DFT (LDA) predicts that Co3Pt2Ni2 in I4/mmm (remark: doubtful: it includes the strain energy of another functional's geometry) has a formation energy of 0.04 eV per atom.

DFT-PBEsol predicts that Ga3B3As5N in P31m has a volume of 15.9 Å³ per atom.

DFT-PBEsol predicts that BaNi2PAs in I4mm has a volume of 18.7 Å³ per atom.

r2SCAN+rVV10 predicts that a neutral Cd-site vacancy (site 4 of 7) in Cd7S5Se2 in R3m (42-atom supercell, referenced to the pure elements) (remark: doubtful: it includes the strain energy of another functional's geometry) has a formation energy of 4.67 eV.

DFT-PBE predicts that InAl2AsSb2 in Cm has a lowest optical phonon at the zone centre (negative if imaginary) of 49.54 cm⁻¹.

DFT-PBEsol predicts that SnHfGeSiO8 in Pm has a hole mass (harmonic mean over directions) of 1.714 m_e, a shear modulus (Hill average) of 118.1 GPa, a Young's modulus (Hill average) of 302.7 GPa, a highest zone-centre vibration of the computed cell of 840.7 cm⁻¹, a Poisson's ratio (Hill average) of 0.282 and a longitudinal speed of sound in a polycrystal of 7.462 km/s.

DFT-PBE gives 3C-SiC (110) (6.2 Å thick hydrogen-passivated film) a distance between the film's outermost nuclei other than H of 4.617 Å and a shortest distance between two atoms other than H of 1.875 Å.

DFT-PBEsol predicts that the hafnium titanium nitride HfTi2N3 in I4/mmm has a lowest optical phonon at the zone centre (negative if imaginary) of 163.1 cm⁻¹.